First-principles data

Ag [Fm-3m], Zr migration by the vacancy mechanism, path: the lowest for long-range travel, on Ag's site, paired with a vacancy of Ag / DFT (PBEsol) (remark: a rival form or path lies close; this method missed its lab check) / migration volume (positive if pressure raises the barrier): 0.6 Å³ / slope of the migration barrier with tensile biaxial strain in the (111) plane (minimum over orientations): -28 meV/% / slope of the migration barrier with tensile biaxial strain in the (111) plane (maximum over orientations): 19 meV/% / slope of the migration barrier with tensile strain under uniaxial stress along [100] (minimum over orientations): -64 meV/% / slope of the migration barrier with tensile strain under uniaxial stress along [100] (maximum over orientations): 31 meV/%
wurtzite AlN [P63mc], S migration by the vacancy mechanism, path: the lowest for long-range travel within one plane, on N's site, paired with a vacancy of N, charge +2 / hybrid DFT (HSE06) (remark: the pair may not be bound; a rival form or path lies close; not checked against measurements) / migration volume (positive if pressure raises the barrier): 2.5 Å³ / slope of the migration barrier with tensile biaxial strain in the (001) plane: -44 meV/% / slope of the migration barrier with tensile strain under uniaxial stress along [100] (minimum over orientations): -73 meV/% / slope of the migration barrier with tensile strain under uniaxial stress along [100] (maximum over orientations): 97 meV/%
cubic Y2O3 [Ia-3], N migration by the vacancy mechanism, path: the lowest for long-range travel, on O's site, paired with a vacancy of O, charge +1 / DFT (r2SCAN) (remark: a rival form or path lies close; not checked against measurements) / migration volume (positive if pressure raises the barrier): 4.6 Å³ / slope of the migration barrier with tensile biaxial strain in the (001) plane (minimum over orientations): -138 meV/% / slope of the migration barrier with tensile biaxial strain in the (001) plane (maximum over orientations): 8 meV/% / slope of the migration barrier with tensile strain under uniaxial stress along [110] (minimum over orientations): -85 meV/% / slope of the migration barrier with tensile strain under uniaxial stress along [110] (maximum over orientations): 12 meV/%
sapphire (Al2O3), diffusion of the Cl_O-V_O complex, path: the lowest for long-range travel, charge +3 / DFT (PBEsol) (remark: a rival form or path lies close; the pair may not be bound; not checked against measurements) / migration volume (positive if pressure raises the barrier): 4.4 Å³ / slope of the migration barrier with tensile biaxial strain in the (001) plane: -277 meV/% / slope of the migration barrier with tensile strain under uniaxial stress along [100] (minimum over orientations): -106 meV/% / slope of the migration barrier with tensile strain under uniaxial stress along [100] (maximum over orientations): -88 meV/%
Rh, diffusion of interstitial O, path: the lowest for long-range travel / RPBE (remark: the same calculation in PBEsol missed its lab check) / migration volume (positive if pressure raises the barrier): 0.9 Å³ / slope of the migration barrier with tensile biaxial strain in the (111) plane (minimum over orientations): -116 meV/% / slope of the migration barrier with tensile biaxial strain in the (111) plane (maximum over orientations): 11 meV/% / slope of the migration barrier with tensile strain under uniaxial stress along [100]: -6 meV/%
GaAs, diffusion of the Al_Ga-V_Ga complex, path: the lowest for long-range travel, charge -3 / DFT (PBEsol) (remark: a rival form or path lies close; the same calculation in r2SCAN missed its lab check) / migration volume (positive if pressure raises the barrier): 1.5 Å³ / slope of the migration barrier with tensile biaxial strain in the (001) plane (minimum over orientations): -46 meV/% / slope of the migration barrier with tensile biaxial strain in the (001) plane (maximum over orientations): 70 meV/% / slope of the migration barrier with tensile strain under uniaxial stress along [110] (minimum over orientations): -24 meV/% / slope of the migration barrier with tensile strain under uniaxial stress along [110] (maximum over orientations): 52 meV/%
3C-SiC, diffusion of interstitial N, path: the lowest for long-range travel, charge 0 / hybrid DFT (HSE06) (remark: a rival form or path lies close; not checked against measurements) / migration volume (positive if pressure raises the barrier): -3.2 Å³ / slope of the migration barrier with tensile biaxial strain in the (001) plane (minimum over orientations): -67 meV/% / slope of the migration barrier with tensile biaxial strain in the (001) plane (maximum over orientations): 321 meV/% / slope of the migration barrier with tensile strain under uniaxial stress along [110] (minimum over orientations): -45 meV/% / slope of the migration barrier with tensile strain under uniaxial stress along [110] (maximum over orientations): 248 meV/%
Ir, diffusion of the Mn_Ir-V_Ir complex, path: the lowest for long-range travel / RPBE (remark: a rival form or path lies close; the same calculation in PBEsol missed its lab check) / migration volume (positive if pressure raises the barrier): 2.4 Å³ / slope of the migration barrier with tensile biaxial strain in the (111) plane (minimum over orientations): -121 meV/% / slope of the migration barrier with tensile biaxial strain in the (111) plane (maximum over orientations): -48 meV/% / slope of the migration barrier with tensile strain under uniaxial stress along [100] (minimum over orientations): -134 meV/% / slope of the migration barrier with tensile strain under uniaxial stress along [100] (maximum over orientations): 34 meV/%
Si, diffusion of the Al_Si-V_Si complex, path: the lowest for long-range travel, charge 0 / DFT (r2SCAN) (remark: this method missed its lab check) / migration volume (positive if pressure raises the barrier): 2.4 Å³ / slope of the migration barrier with tensile biaxial strain in the (001) plane (minimum over orientations): -35 meV/% / slope of the migration barrier with tensile biaxial strain in the (001) plane (maximum over orientations): -1 meV/% / slope of the migration barrier with tensile strain under uniaxial stress along [110] (minimum over orientations): -89 meV/% / slope of the migration barrier with tensile strain under uniaxial stress along [110] (maximum over orientations): 65 meV/%
HfO2 [Pca2_1], diffusion of interstitial Br, path: the lowest for long-range travel along one line, charge +1 / DFT (r2SCAN) (remark: a rival form or path lies close; not checked against measurements) / migration volume (positive if pressure raises the barrier): -1.7 Å³ / slope of the migration barrier with tensile biaxial strain in the (001) plane: 117 meV/% / slope of the migration barrier with tensile strain under uniaxial stress along [100]: 61 meV/%
Mo [Im-3m], Ti migration by the vacancy mechanism, path: the lowest for long-range travel, on Mo's site, paired with a vacancy of Mo / DFT (r2SCAN) (remark: a rival form or path lies close; the same calculation in PBEsol missed its lab check) / migration volume (positive if pressure raises the barrier): 0.5 Å³ / slope of the migration barrier with tensile biaxial strain in the (110) plane (minimum over orientations): -59 meV/% / slope of the migration barrier with tensile biaxial strain in the (110) plane (maximum over orientations): 36 meV/% / slope of the migration barrier with tensile strain under uniaxial stress along [100] (minimum over orientations): -7 meV/% / slope of the migration barrier with tensile strain under uniaxial stress along [100] (maximum over orientations): 0 meV/%
Au, Au diffusion via vacancies, path: a nearest-neighbour hop / RPBE (remark: the same calculation in PBEsol missed its lab check) / migration volume (positive if pressure raises the barrier): 3.2 Å³ / slope of the migration barrier with tensile biaxial strain in the (111) plane (minimum over orientations): -19 meV/% / slope of the migration barrier with tensile biaxial strain in the (111) plane (maximum over orientations): -9 meV/% / slope of the migration barrier with tensile strain under uniaxial stress along [100] (minimum over orientations): -39 meV/% / slope of the migration barrier with tensile strain under uniaxial stress along [100] (maximum over orientations): 17 meV/%
α-quartz GeO2 [P3_121], diffusion of interstitial F, path: the lowest for long-range travel along one line, charge -1 / DFT (r2SCAN) (remark: a rival form or path lies close; not checked against measurements) / migration volume (positive if pressure raises the barrier): -10.5 Å³ / slope of the migration barrier with tensile biaxial strain in the (001) plane: 55 meV/% / slope of the migration barrier with tensile strain under uniaxial stress along [100] (minimum over orientations): 13 meV/% / slope of the migration barrier with tensile strain under uniaxial stress along [100] (maximum over orientations): 29 meV/%
alpha-Ta, diffusion of interstitial B, path: the lowest for long-range travel / DFT (PBEsol) (remark: this method missed its lab check) / migration volume (positive if pressure raises the barrier): 0.1 Å³ / slope of the migration barrier with tensile biaxial strain in the (110) plane (minimum over orientations): -43 meV/% / slope of the migration barrier with tensile biaxial strain in the (110) plane (maximum over orientations): 82 meV/% / slope of the migration barrier with tensile strain under uniaxial stress along [100] (minimum over orientations): -56 meV/% / slope of the migration barrier with tensile strain under uniaxial stress along [100] (maximum over orientations): 112 meV/%
hcp Co [P63/mmc], Sn migration by the vacancy mechanism, path: the lowest for long-range travel, on Co's site, paired with a vacancy of Co / RPBE (remark: a rival form or path lies close; this method missed its lab check) / migration volume (positive if pressure raises the barrier): 2.2 Å³ / slope of the migration barrier with tensile biaxial strain in the (001) plane: -69 meV/% / slope of the migration barrier with tensile strain under uniaxial stress along [100] (minimum over orientations): -51 meV/% / slope of the migration barrier with tensile strain under uniaxial stress along [100] (maximum over orientations): 38 meV/%
CaF2-type CoSi2, diffusion of the Ru_Co-V_Co complex, path: the lowest for long-range travel / RPBE (remark: a rival form or path lies close; not checked against measurements) / migration volume (positive if pressure raises the barrier): 6.0 Å³ / slope of the migration barrier with tensile biaxial strain in the (001) plane (minimum over orientations): -210 meV/% / slope of the migration barrier with tensile biaxial strain in the (001) plane (maximum over orientations): 72 meV/% / slope of the migration barrier with tensile strain under uniaxial stress along [100] (minimum over orientations): -88 meV/% / slope of the migration barrier with tensile strain under uniaxial stress along [100] (maximum over orientations): 85 meV/%
ZnO, diffusion of interstitial Si, path: the lowest for long-range travel within one plane, charge +4 / DFT (r2SCAN) (remark: a rival form or path lies close; not checked against measurements) / migration volume (positive if pressure raises the barrier): 11.8 Å³ / slope of the migration barrier with tensile biaxial strain in the (001) plane: -43 meV/% / slope of the migration barrier with tensile strain under uniaxial stress along [100] (minimum over orientations): -58 meV/% / slope of the migration barrier with tensile strain under uniaxial stress along [100] (maximum over orientations): 14 meV/%
monoclinic ZrO2 [P2_1/c], diffusion of interstitial Ru, path: the lowest for long-range travel along one line, charge +4 / DFT (r2SCAN) (remark: a rival form or path lies close; not checked against measurements) / migration volume (positive if pressure raises the barrier): 5.7 Å³
zinc-blende InP [F-43m], Sn migration by the vacancy mechanism, path: the lowest for long-range travel, on In's site, paired with a vacancy of In, charge -2 / hybrid DFT (HSE06) (remark: the same calculation in r2SCAN missed its lab check) / migration volume (positive if pressure raises the barrier): 0.7 Å³ / slope of the migration barrier with tensile biaxial strain in the (001) plane (minimum over orientations): -54 meV/% / slope of the migration barrier with tensile biaxial strain in the (001) plane (maximum over orientations): 100 meV/% / slope of the migration barrier with tensile strain under uniaxial stress along [110] (minimum over orientations): -31 meV/% / slope of the migration barrier with tensile strain under uniaxial stress along [110] (maximum over orientations): 60 meV/%
hexagonal close-packed Ti, diffusion of the Au_Ti-V_Ti complex, path: the lowest for long-range travel within one plane / RPBE (remark: a rival form or path lies close; the same calculation in PBEsol missed its lab check) / migration volume (positive if pressure raises the barrier): 1.9 Å³ / slope of the migration barrier with tensile biaxial strain in the (001) plane: -49 meV/% / slope of the migration barrier with tensile strain under uniaxial stress along [100] (minimum over orientations): -50 meV/% / slope of the migration barrier with tensile strain under uniaxial stress along [100] (maximum over orientations): 55 meV/%
GaN, diffusion of the Hf_Ga-V_Ga complex, path: the lowest for long-range travel within one plane, charge -2 / DFT (r2SCAN) (remark: a rival form or path lies close; not checked against measurements) / migration volume (positive if pressure raises the barrier): 0.8 Å³ / slope of the migration barrier with tensile biaxial strain in the (001) plane: 94 meV/% / slope of the migration barrier with tensile strain under uniaxial stress along [100] (minimum over orientations): -27 meV/% / slope of the migration barrier with tensile strain under uniaxial stress along [100] (maximum over orientations): 149 meV/%
c-BAs, diffusion of interstitial F, path: the lowest for long-range travel, charge -1 / hybrid DFT (HSE06) (remark: a rival form or path lies close; not checked against measurements) / migration volume (positive if pressure raises the barrier): 3.4 Å³ / slope of the migration barrier with tensile biaxial strain in the (001) plane (minimum over orientations): -84 meV/% / slope of the migration barrier with tensile biaxial strain in the (001) plane (maximum over orientations): 27 meV/% / slope of the migration barrier with tensile strain under uniaxial stress along [110] (minimum over orientations): -154 meV/% / slope of the migration barrier with tensile strain under uniaxial stress along [110] (maximum over orientations): 71 meV/%
monoclinic Ga2O3, diffusion of interstitial Al, path: the lowest for long-range travel along one line, charge +3 / DFT (PBEsol) (remark: a rival form or path lies close; not checked against measurements) / migration volume (positive if pressure raises the barrier): -0.6 Å³ / slope of the migration barrier with tensile biaxial strain in the (001) plane: -46 meV/% / slope of the migration barrier with tensile strain under uniaxial stress along [100]: 35 meV/%
TiN, diffusion of the C_N-V_N complex, path: the lowest for long-range travel / DFT (PBEsol) (remark: a rival form or path lies close; not checked against measurements) / migration volume (positive if pressure raises the barrier): 4.0 Å³ / slope of the migration barrier with tensile biaxial strain in the (001) plane (minimum over orientations): -351 meV/% / slope of the migration barrier with tensile biaxial strain in the (001) plane (maximum over orientations): -6 meV/% / slope of the migration barrier with tensile strain under uniaxial stress along [100] (minimum over orientations): -146 meV/% / slope of the migration barrier with tensile strain under uniaxial stress along [100] (maximum over orientations): 141 meV/%
BN [F-43m], diffusion of the In_B-V_B complex, path: the lowest for long-range travel, charge -3 / hybrid DFT (HSE06) (remark: a rival form or path lies close; not checked against measurements) / migration volume (positive if pressure raises the barrier): 0.3 Å³ / slope of the migration barrier with tensile biaxial strain in the (001) plane (minimum over orientations): -144 meV/% / slope of the migration barrier with tensile biaxial strain in the (001) plane (maximum over orientations): 196 meV/% / slope of the migration barrier with tensile strain under uniaxial stress along [110] (minimum over orientations): -121 meV/% / slope of the migration barrier with tensile strain under uniaxial stress along [110] (maximum over orientations): 132 meV/%
zircon (ZrSiO4), diffusion of interstitial F, path: the lowest for long-range travel along one line, charge -1 / DFT (r2SCAN) (remark: a rival form or path lies close; not checked against measurements) / migration volume (positive if pressure raises the barrier): -0.3 Å³ / slope of the migration barrier with tensile biaxial strain in the (001) plane: 49 meV/% / slope of the migration barrier with tensile strain under uniaxial stress along [100] (minimum over orientations): -1 meV/% / slope of the migration barrier with tensile strain under uniaxial stress along [100] (maximum over orientations): 47 meV/%
HfZrO4 [Pc], Ta migration by the interstitial mechanism, an ordered alloy, path: the lowest for long-range travel along one line, charge +2 / DFT (r2SCAN) (remark: a rival form or path lies close; not checked against measurements) / migration volume (positive if pressure raises the barrier): 3.8 Å³
cassiterite (SnO2), diffusion of interstitial As, path: the lowest for long-range travel, charge +3 / DFT (PBEsol) (remark: depends on the cell's size; a rival form or path lies close; not checked against measurements) / migration volume (positive if pressure raises the barrier): -1.2 Å³ / slope of the migration barrier with tensile biaxial strain in the (001) plane: 238 meV/% / slope of the migration barrier with tensile strain under uniaxial stress along [100]: 46 meV/%
AlAs, diffusion of interstitial P, path: the lowest for long-range travel, charge +1 / DFT (r2SCAN) (remark: a rival form or path lies close; not checked against measurements) / migration volume (positive if pressure raises the barrier): -0.2 Å³ / slope of the migration barrier with tensile biaxial strain in the (001) plane (minimum over orientations): -12 meV/% / slope of the migration barrier with tensile biaxial strain in the (001) plane (maximum over orientations): 7 meV/% / slope of the migration barrier with tensile strain under uniaxial stress along [110] (minimum over orientations): -67 meV/% / slope of the migration barrier with tensile strain under uniaxial stress along [110] (maximum over orientations): 56 meV/%
rhombohedral LaAlO3 [R-3c], H migration by the interstitial mechanism, path: the lowest for long-range travel, charge +1 / hybrid DFT (HSE06) (remark: rough, as the host's stress is far from linear; a rival form or path lies close; an unconfirmed saddle; not checked against measurements) / migration volume (positive if pressure raises the barrier): 0.6 Å³ / slope of the migration barrier with tensile biaxial strain in the (001) plane: -7 meV/% / slope of the migration barrier with tensile strain under uniaxial stress along [100] (minimum over orientations): -82 meV/% / slope of the migration barrier with tensile strain under uniaxial stress along [100] (maximum over orientations): 47 meV/%
diamond (C), diffusion of interstitial Mn, path: the lowest for long-range travel, charge 0 / hybrid DFT (HSE06) (remark: a change of spin could lower the barrier; the same calculation in r2SCAN missed its lab check) / migration volume (positive if pressure raises the barrier): 1.6 Å³ / slope of the migration barrier with tensile biaxial strain in the (001) plane: -84 meV/% / slope of the migration barrier with tensile strain under uniaxial stress along [110] (minimum over orientations): -212 meV/% / slope of the migration barrier with tensile strain under uniaxial stress along [110] (maximum over orientations): 128 meV/%
zinc-blende SiGe [F-43m], P migration by the interstitial mechanism, an ordered alloy, path: the lowest for long-range travel, charge -1 / hybrid DFT (HSE06) (remark: a rival form or path lies close; not checked against measurements) / migration volume (positive if pressure raises the barrier): 0.3 Å³ / slope of the migration barrier with tensile biaxial strain in the (001) plane (minimum over orientations): -102 meV/% / slope of the migration barrier with tensile biaxial strain in the (001) plane (maximum over orientations): 196 meV/% / slope of the migration barrier with tensile strain under uniaxial stress along [110] (minimum over orientations): -58 meV/% / slope of the migration barrier with tensile strain under uniaxial stress along [110] (maximum over orientations): 122 meV/%